Li substituting for Mg in MgAu3Cu (space group C2/c) (1 in 6) was studied in DFT-PBEsol, where its energy of substitution equals 0.21 eV.
Within MACE-MPA-0+D3(BJ) (machine-learned potential), I replacing Se (I$_{Se}$) (site 2 of 5) in Cd$_{3}$Zn$_{3}$Se$_{5}$Te (space group P3m1, No. 156) (on 1 of 15 sublattice sites) is found to have an energy of substitution of 0.37 eV.
B replacing Si (B$_{Si}$) (site 1 of 10) in SnSi$_{5}$ (space group P3m1, No. 156) (on 1 of 30 sublattice sites) was studied in DFT (LDA) (remark: doubtful: it includes the strain energy of another functional's geometry), where its energy of substitution equals 0.13 eV.
Within DFT-PBEsol, Sb replacing Al (Sb$_{Al}$) (site 2 of 2) in SrAl$_{4}$O$_{7}$ (space group C2/c, No. 15) (on 1 of 16 sublattice sites) is found to have an energy of substitution of 5.28 eV.
Within DFT-PBEsol, Al substituting for Sn in MgLaSn (space group P63/mmc) (1 in 12) is found to have an energy of substitution of 1.20 eV.
Cr replacing Cu (Cr$_{Cu}$) (site 1 of 2) in Cu$_{3}$SbS$_{4}$ (space group Pmn2$_{1}$, No. 31) (on 1 of 12 sublattice sites) was studied in GAM (remark: doubtful: it includes the strain energy of another functional's geometry), where its energy of substitution equals 0.85 eV.
Within PET-MAD-S 1.6 (machine-learned potential), a substitutional Bi impurity at the Zn site in stannite copper zinc germanium sulfide (space group I-42m) (1 in 4) is found to have an energy of substitution of 2.83 eV.
Within DFT-r2SCAN, In replacing Mg (In$_{Mg}$) (site 1 of 2) in Mg$_{2}$PbMnO$_{6}$ (space group R3, No. 146) (on 1 of 8 sublattice sites) is found to have an energy of substitution of 2.71 eV.
Within r2SCAN+SOC, Br replacing Se (Br$_{Se}$) (site 2 of 2) in Cu$_{2}$Al$_{2}$Se$_{3}$Te (space group C2, No. 5) (on 1 of 12 sublattice sites) (remark: doubtful: it includes the strain energy of another functional's geometry) is found to have an energy of substitution of 1.96 eV.
Al replacing Ni (Al$_{Ni}$) in HfNiP (space group P$\bar{6}$m2, No. 187) (on 1 of 12 sublattice sites) was studied in DFT-PBEsol, where its energy of substitution equals 2.01 eV.
Cd replacing Ag (Cd$_{Ag}$) in CuAl2-type AgIn$_{2}$ (on 1 of 8 sublattice sites) was studied in DFT-PBEsol, where its energy of substitution equals 0.32 eV.
Within DFT-HSE06, Ir substituting for P in Ag3PSe4 (space group Pmn21) (1 in 4) (remark: doubtful: it includes the strain energy of another functional's geometry) is found to have an energy of substitution of 1.48 eV.